Calculated properties

We ran PBEsol on the (010) surface of GaO in Immm (4.0 Å film) and found that its conduction band minimum below the vacuum level is 3.12 eV.
When a neutral F interstitial in KBrF4 in I4/mcm (24-atom cell, from the pure elements) is calculated with HSE06 (remark: doubtful: it includes the strain energy of another functional's geometry), the formation energy E_f is 0.86 eV.
When the point defect Sn_Ge (5-fold site) in LaCoGe₃ in I4mm (on 1 of 15 sublattice sites) is calculated with r2SCAN, the cell length a is 4.373 Å, the c is 9.895 Å, the ⟨dNN⟩ at the dopant site is 2.453 Å and the relative change in volume per atom is 1.890 %.
When Hf₂Ni₃CuAl₂ in P3m1 is calculated with r2SCAN, the near-Fermi-level density of states (DOS, window half-width ≈ 0.2 eV) is 0.353 states/eV per atom.
We ran r²SCAN+SOC on a (001)-oriented Sc₅Rh₆Ga surface in Immm (6.7 Å thick layer) and found that its calculated Eg is 0.00 eV.
We ran r2SCAN on the point defect Au_Cu (site 1 of 2) in luzonite (Cu₃AsS₄) (on 1 of 12 sublattice sites) and found that its substitution energy is 1.10 eV.
We ran HSE06 on the point defect V_Cr× in CrCo₂Ga in P4/mmm (32-atom cell, chemical potentials of the pure elements) (remark: doubtful: it includes the strain energy of another functional's geometry) and found that its formation energy E_f is 1.61 eV.
When the (010) surface of Ba2Si in Pnma (5.3 Å film) is calculated with WC (remark: doubtful: it includes the strain energy of another functional's geometry), the surface energy γ is 0.50 J m⁻².
When the (10-11) surface of Ag2Al3 in R-3m (7.6 Å film) is calculated with LDA (remark: doubtful: it includes the strain energy of another functional's geometry), the surface energy γ is 1.25 J m⁻².
We ran HSE03 on Ti₂RuNiGe₂ in Pmn2₁ and found that its near-Fermi-level density of states (DOS, window half-width ≈ 0.4 eV) is 0.532 states/eV per atom.
When the point defect Hf_Zr (3-fold site) in Zr₃C₂Sn in P6₃/mmc (on 1 of 18 sublattice sites) is calculated with MS-PBEl, the near-Fermi-level density of states (DOS, window half-width ≈ 0.4 eV) is 0.263 states/eV per atom.
We ran r2SCAN on the point defect Ge_Si× in Ge₂Si in C222₁ (24-atom host supercell) and found that its mean radial shift ⟨Δr⟩ of the defect's first neighbours (negative if inward) is 0.040 Å and its displacement d_max of the most displaced host atom is 0.075 Å.
When Se substituting for S (site 1 of 2) in Sc4SiS3 in I4/mmm (1 in 12) is calculated with LDA, the near-Fermi-level density of states (DOS, window half-width ≈ 0.4 eV) is 0.385 states/eV per atom.
We ran OFR2 on ordered ScSe₀.₂₅S₀.₇₅ in Pm3̄m and found that its near-Fermi-level density of states (DOS, window half-width ≈ 0.4 eV) is 0.586 states/eV per atom.
When Ag3PO3 in R3c is calculated with PBEsol, the formation energy per atom is -0.81 eV/atom.
When a (112̄0)-oriented Ba₂NH surface in P3̄m1 (3.9 Å thick layer) is calculated with HSE06, the surface energy γ is 0.29 J m⁻².